## tmeda adsorbed on Ni-terminated δ-Ni2Si(100) (axes b < a < c), tmeda: tetramethylethylenediamine
rev-vdW-DF2 results
remark: this method missed its lab check
adsorbate binding energy (negative = attractive): -2.47 eV
formation energy relative to CH4(g), NH3(g) and H2(g): 3.27 eV

## α-cristobalite SiO2(101) slab bearing 4.9 single silanols (≡Si-OH) per square nanometer of surface, band of the Si-O stretch of OH bonded to Si (mixed with the motion of the slab's own bonds; bend of OH bonded to Si; the higher in wavenumber of 2 such; one mode per cell) at the reacting site after the step O-H* + SiPh(OMe)3 → O-SiPh(OMe)2* + MeOH, 1.6 nm² supercell
rev-vdW-DF2 results
remark: such values missed their lab check in r2SCAN+rVV10; the product may have lower forms
band position (harmonic approximation): 983 cm^-1

## freestanding (011)-oriented ZrO2 thin film 16 cation layers thick, cut from the ferroelectric orthorhombic Pca2_1 phase, polar axis [001], no adsorbates, faces labeled by the initial (as-cut) polarization direction
r2SCAN+rVV10 results
remark: this method missed its lab check; the film left that phase as it relaxed, and what it became depends on the search
interlayer relaxation between cation layers 13 and 14 relative to the bulk (numbered from the positive polar surface): -26.9 %
interlayer relaxation between cation layers 14 and 15 relative to the bulk (numbered from the positive polar surface): 39.0 %
interlayer relaxation between cation layers 15 and 16 relative to the bulk (numbered from the positive polar surface): -36.5 %

## Y2Si2O7 with an amorphous structure, reaction Si-O + H2O → Si-OH + H-O of one molecule with one Si-O bond, at one 1.57 Å bond picked for a low transition state, with the attacked Si bonded to 4 O, and the leaving O to 1 Si and 1 Y at an angle of 139° to the bond, in the product
r2SCAN+rVV10 results
remark: a learned potential made the glass; other bonds change too; the attacked bond doesn't fully break
attacked-Si Bader charge: 3.24 e
q_Bader(leaving O): -1.50 e
QTAIM charge of the molecule's O atom: -1.48 e
AIM charge on the hydrogen atom being transferred: 0.66 e

## amorphous SiC:H dielectric whose H atomic fraction is 42% (represented by Si40C44H60), reaction Si-H + H2 → Si-H + H2 of one molecule with one Si-H bond, one representative site, reacting bond 1.48 Å, attacked Si coordinated by H (1.48 Å) and 3 C (1.84, 1.88, 1.95 Å), leaving H by 1 Si
r2SCAN+rVV10 results
remark: this method missed its lab check on reaction energies; the glass is a bond-switching model; an exchange, so it measures only a rearrangement of the glass
ΔEr (free gas + empty glass → reacted glass + free gaseous byproduct, < 0 if favorable): 0.00 eV

## low-density amorphous InGaZnO4 (5.24 g/cm³), O atom (neighbours Zn at 1.94 Å (which has 4 O), In at 2.09 Å (5 O), Zn at 2.10 Å (4 O), In at 2.23 Å (5 O); 2.66 Å from the defect) at interstitial H (charge 0; as H on metal; nearest metals Zn at 1.8 Å, Ga at 3.1 Å, Zn at 3.2 Å, In at 3.2 Å and In at 3.3 Å)
HSE06 on r2SCAN geometries results
remark: a learned potential made the glass; this form is never the stable one in HSE06
s-orbital spin population in the atom's PAW sphere: 0.002 electrons
l = 1 projected spin population in the atom's PAW augmentation sphere: 0.043 electrons

## adsorbed BH on Mo(110)
optB88-vdW//rev-vdW-DF2 results
remark: the same calculation in rev-vdW-DF2 missed its lab check
formation energy ΔEf with respect to gaseous BH3 and H2: -1.51 eV

## polar orthorhombic (Pca21) Hf0.5Zr0.5O2 with Ca on 3.12% of the cation sites and compensating vacancies on 1.56% of the O sites, (111) film at 0% biaxial strain, one quasi-random Zr16Hf15CaO63 cell, single domain, axis 1 the long one and 3 along the polarization as counted from fluorite
r²SCAN results
remark: not checked against measurements
out-of-plane d33,f of a substrate-clamped film: -2.35 pm/V

## AlH2(CH2CHCH2)* → AlH(CH2CHCH2)* + H* on Al/Ni-terminated NiAl(110)
r2SCAN+rVV10//rev-vdW-DF2 results
remark: the same calculation in rev-vdW-DF2 missed its lab check
energy barrier for the surface reaction from the adsorbed initial state: 0.03 eV
transition-state level on the energy profile, with the gas-phase reactant as zero: -2.42 eV

## P + Kr system (two neutral atoms in free space), most stable electronic state found, E = 0 for the dissociated atoms
scalar-relativistic MP2 results
remark: not checked against measurements
interaction potential at an internuclear distance of 0.2 Å: 10137.2 eV
interaction potential at an internuclear distance of 0.25 Å: 6261.5 eV
interaction potential at an internuclear distance of 0.3 Å: 4069.1 eV
interaction potential at an internuclear distance of 0.35 Å: 2785.4 eV
interaction potential at an internuclear distance of 0.4 Å: 1998.3 eV
interaction potential at an internuclear distance of 0.45 Å: 1484.9 eV

## amorphous Si3N4 with 4.3 NH2 and 4.3 NH per nm², O atom (in a molecule with no bond to the surface; bonded to H and C; donating an H bond to N) of intact adsorbed HCOOH, coverage 0.86 per nm²
HSE06 ΔSCF on r2SCAN+rVV10 geometries results
remark: its lab check passed, but had no case like this; one small patch, and a learned potential made the glass; the surface is metastable, as it has a lower form
O 1s BE (vs. E_vac of the adsorbate-free surface, one-point calibration to experiment): 537.02 eV

## bare Cu(111) surface, reaction SiH3(nBu) → C4H11Si* + H* (by C-H scission; SiH3(nBu) = butylsilane), 0.88 nm² surface unit cell
optB88-vdW//r2SCAN+rVV10 results
remark: not checked against measurements
reaction energy before product desorption, relative to the separated reactants, with the surface annealed: 0.30 eV

## RuAl(110) with 1.0 Br per nm² on its terrace, etch step *Al + *Br → AlBr(g) (the Al is an adatom, and takes Br from the terrace), 1.00 nm² cell
RPBE//r2SCAN+rVV10 results
remark: not checked against measurements; its electronic state is in doubt; r2SCAN+rVV10's magnetism here may be an artefact
reaction energy to the separated products: 2.24 eV
ΔE_rxn (to adsorbed products): -0.36 eV
desorption energy of the volatile product: 2.60 eV

## the aqueous cleavage of the Si-N bond of Si(NH2)3-NHSi(NH2)3 (a cluster model of silicon nitride) by acid hydrolysis with H3O⁺, 3 further explicit waters, etchant at 1 mol/L, associative path
ωB97M-V/SMD//B3LYP-D4 results
remark: this method missed its lab check; probably overstates the barrier, as another protonated group would leave first; another path, with a much lower barrier, may be taken instead; ωB97M-V's Si-N barriers are far below those from measured etch rates
gas-phase electronic component of the free-energy barrier at 25 °C: 81.4 kJ/mol
solvation contribution to the Gibbs free energy of activation (implicit solvent, 25 °C): -10.3 kJ/mol
ZPE contribution to ΔG‡ at 25 °C: -9.5 kJ/mol
thermal enthalpy part of the Gibbs energy barrier at 25 °C: 1.2 kJ/mol
entropic barrier −TΔS‡ at 25 °C: -2.9 kJ/mol

## 5-layer stack of WS2 in AbA BcB CaC BcB AbA stacking, stacking notation starts at the bottom, capitals mark anions
HSE06 on r2SCAN+rVV10 geometries results
remark: not checked against measurements
average electrostatic potential at the atoms of layer 2 relative to those of layer 1 (layers numbered from the bottom): -41.6 mV
average electrostatic potential at the atoms of layer 3 relative to those of layer 2 (layers numbered from the bottom): -48.6 mV
average electrostatic potential at the atoms of layer 4 relative to those of layer 3 (layers numbered from the bottom): 48.6 mV
average electrostatic potential at the atoms of layer 5 relative to those of layer 4 (layers numbered from the bottom): 41.6 mV

## alpha-Al2O3, Al vacancy neighboring substitutional N on the O site, charge -1, spin 1/2, about C1 symmetry, nucleus: O with 3 Al at 1.76 to 1.83 Å, 2.76 Å from the atom with the most spin
r2SCAN on HSE06 geometries results
nuclear quadrupole coupling constant of ¹⁷O: 2.92 MHz
integrated spin magnetization in the atom's Voronoi volume: 0.014 electrons